Simulation summary

At the MACE-MPA-0 (machine-learned potential) level, orthorhombic Fe6Ga3AlV2 [Immm, no. 71] shows a shear modulus (Hill average) of 93.65 GPa, a Young's modulus (Hill average) of 239.6 GPa, a highest zone-centre vibration of the computed cell of 319.8 cm⁻¹, an energy of mixing from Fe2GaAl and Fe2GaV in the Fm-3m structure of -4.756 meV/atom, a Poisson's ratio (Hill average) of 0.279 and a longitudinal speed of sound in a polycrystal of 6.280 km/s.